First-principles data

[rev-vdW-DF2//r2SCAN+rVV10] (111) surface of silicon with every outermost atom terminated by a single hydrogen atom, etch step (*Si)3Si• + Cl2(g) → (*Si)3SiCl + Cl(g) (the dangling bond taking Cl from Cl2), 1.15 nm² surface cell (remark: r2SCAN+rVV10 missed its lab check on barriers; no saddle was found; other bonds change too; semilocal DFT tends to lower or remove radicals' barriers; the barrier from the intact adsorbed state is unknown): effective barrier (largest energy rise from an earlier to a later state along the pathway, including desorption) = 1.60 eV
[r2SCAN-D4//ωB97X-D3(BJ)] gas-phase reaction e + HfCl(OH) → Hf(OH) + Cl⁺ + 2e (remark: not checked against measurements; the spin-orbit correction may lower a closed shell slightly too much): thermodynamic threshold energy at 0 K = 18.30 eV
[optB88-vdW//rev-vdW-DF2] N2 dissociation (N2* → 2 N*) on Ru(0001) with 9.8 preadsorbed NH per nm², surface cell area 1.02 nm² (remark: the same calculation in rev-vdW-DF2 missed its lab check on clean surfaces' barriers; the barrier may be too high, as the path starts above the reactants' lowest state; the layer rearranges into a higher form than its reference, and a lower one may exist): reverse reaction barrier with respect to separately adsorbed products = 2.00 eV, saddle-point energy with respect to the gaseous reactant = 2.15 eV, transition-state energy relative to that on the clean surface, both referenced to the gas phase = 1.33 eV
[r2SCAN + T-matrix and Boltzmann transport] aluminum nitride, Si_i center, net charge +4 per defect, number density 1 x 10^20/cm^3, scattering by free charge carriers excluded (remark: this method missed its lab check on dopants that give free carriers; the defect's scattering is probably a little low; rough, as an atom is too loosely held to be harmonic): average inverse phonon lifetime due to defects at 2 THz = 210 ns⁻¹, average inverse phonon lifetime due to defects at 3 THz = 11 ns⁻¹, average inverse phonon lifetime due to defects at 4 THz = 140 ns⁻¹, average inverse phonon lifetime due to defects at 6 THz = 160 ns⁻¹, average inverse phonon lifetime due to defects at 8 THz = 190 ns⁻¹, average inverse phonon lifetime due to defects at 12 THz = 290 ns⁻¹
[harmonic transition-state theory on RPBE//rev-vdW-DF2] the reaction Mo(CO)2(NO)* → Mo(CO)(NO)* + CO* on Mo(111) (remark: further bonds break past the saddle): log10 kf(200 °C) in s⁻¹ = 13.0, log10 kf(300 °C) in s⁻¹ = 13.1, log10 kf(400 °C) in s⁻¹ = 13.1, common logarithm of the rate constant of the back reaction in s⁻¹ per site, at 300 °C and unit coverages = 11.0
[hybrid DFT (HSE06)] wurtzite AlN with Mg on 25% of the cation sites and Ge on 25% of the cation sites, stress-free, one quasi-random Al24Mg12Ge12N48 cell (remark: the same calculation in r2SCAN+rVV10 missed its lab check): kt^2 = 5.6 %
[r2SCAN+rVV10] monoclinic P21/c ZrO2 with 6.25% cation-site Nd doping and 1.56% of O sites vacant for charge compensation, +2% biaxial strain relative to the polar phase's (001) plane, lowest-energy orientation for this phase, one Zr30Nd2O63 SQS cell: Q_Bader(Nd), mean = 2.20 e, Q_Bader(Zr), mean = 2.68 e, Q_Bader(O), mean = -1.35 e
[RPBE//rev-vdW-DF2] decomposition of chemisorbed or physisorbed N(CH3)3 to surface-bound CH3N(CH2)CH3 and H on Al/Co-terminated CoAl(110) (remark: not checked against measurements): reaction energy with each species adsorbed separately = -0.10 eV
[r2SCAN+rVV10] clean (111) surface of rhodium, surface Rh atom (bonded to H and 9 Rh, and to S of the adsorbate; 0.1 Å above the adsorbate-free surface's top heavy atom; one of 2 alike) beside reacted H2S (split into S (on Rh) and 2 × H (on Rh)), coverage 1.01 × 10¹⁴ cm⁻² (remark: other products may be lower): interatomic distance between bonded Rh and H atoms = 1.82 angstrom, shortest Rh–Rh bond length = 2.70 angstrom, Rh-Rh bond length (max) = 2.76 angstrom, Rh–S bond length to the adsorbate = 2.24 angstrom
[ωB97M-V/C-PCM//B3LYP-D4 with no outer waters] the aqueous equilibrium [Ru(H2O)6]³⁺ + C4H4O6²⁻ ⇌ [Ru(C4H4O6)(H2O)4]⁺ + 2 H2O, ligand, in any protonation state: L-tartrate (remark: the same calculation in ωB97M-V/SMD missed its lab check): decadic logarithm of the complexation constant at 25 °C = 38.8
[ωB97M-V/C-PCM//B3LYP-D4] aqueous cleavage of the Si-O bond of SiF3-OSO2OH (a cluster model of SiO2 in sulfuric acid) by water (helped by H3PO4), 3 additional explicit water molecules, 1 M etchant, associative mechanism (remark: this method missed its lab check): free energy of the Si–O bond-breaking transition state TS4 relative to the isolated reactants at 25 °C = -19.0 kJ mol⁻¹, G(product complex) − G(separated reactants) at 25 °C = -21.8 kJ mol⁻¹
[r2SCAN on HSE06 geometries] monoclinic ZrO2 in P21/c, As on O's site, charge 0, spin 1/2, on the O site with 3 Zr at a mean 2.09 Å, about C1 symmetry, nucleus: Zr with 6 O at 2.03 to 2.27 Å and 1 As at 2.83 Å, 2.83 Å from the atom with the most spin (remark: this charge is never the stable one; the isotropic part lacks core polarization; in a test radical the isotropic part was over 25% off the all-electron value): ⁹¹Zr dipolar hyperfine term T (A∥ = a_iso + 2T) = -3.26 MHz
[DFT (r2SCAN)] H at the coincidence interface of Ru(0001) with Ti-terminated TiN(111), one solute atom per 1.01 nm², matched at 16:13 surface cells, rotated by 13.9°, TiN strained by 0.3% and 0.3% (remark: not checked against measurements; an idealized interface, with no sites tried inside the TiN; the conductor would break within itself first): free-surface segregation energy (interstitial, bulk Ru reference, solute on the TiN fracture face, negative = binding) = -1.64 eV
[B3LYP-D4/C-PCM with no outer waters] Cu(NH2OH)(H2O)5²⁺ (aq), octahedral, doublet, ligand bound by 1 amine N, protonated at O on N; ligand, in any protonation state: hydroxylamine: length of the O–H bond to the most positive H atom = 0.973 angstrom, ZPE = 435.8 kJ mol⁻¹, coordination number of copper = 6
[RPBE//rev-vdW-DF2] reaction AlH2(hfac)* → AlH2* + hfac* on Al-terminated θ-CuAl2(001), hfac: hexafluoroacetylacetonate (remark: this method puts whole depositions too far uphill; the surface itself rearranges): reaction energy with each species adsorbed separately = -0.13 eV
[DFT (r2SCAN)] undercoordinated Si atom with one dangling bond and one bond each to Ge, O and Si in the vicinity of the interface of SiO2 with strained Si0.5Ge0.5(001) lattice-matched to Si, 0.7 Å into the Si0.5Ge0.5 from interface 2, total charge +1, reaction: Si-H → bare Si + H in a nearby bond (remark: one path at one site in one model; the same calculation in HSE06 missed its lab check): energy of the transition state relative to the neutral passivated site alone and a hole at the valence edge of Si0.5Ge0.5 = 2.82 eV